{"compound": "CuSb3Ti5", "space_group": "P63/mcm", "system": "Mo atom occupying a Ti lattice site (8-fold site), substitution level 1/20", "method": "PBEsol", "near-Fermi-level density of states (DOS, window half-width ≈ 0.4 eV) [states/eV per atom]": 0.734}
{"compound": "A15 Nb3Si", "space_group": "Pm-3n", "method": "HSE06", "near-Fermi-level density of states (DOS, window half-width ≈ 0.4 eV) [states/eV per atom]": 0.885}
{"compound": "BiRuSc2", "space_group": "P4/mmm", "system": "Zr atom occupying a Sc lattice site, substitution level 1/16", "method": "r2SCAN+rVV10", "near-Fermi-level density of states (DOS, window half-width ≈ 0.4 eV) [states/eV per atom]": 0.391}
{"compound": "TiMoCu", "space_group": "P4/nmm", "system": "neutral Mo-on-Cu antisite, 24-atom cell", "method": "vdW-DF3-opt1", "near-Fermi-level density of states (DOS, window half-width ≈ 0.4 eV) [states/eV per atom]": 0.670}